[DFT (PBEsol)] MnFeS2O8 in C2/m (remark: doubtful: it includes the strain energy of another functional's geometry): energy of mixing from MnSO4 and FeSO4 in the Cmcm structure = -2.383 meV/atom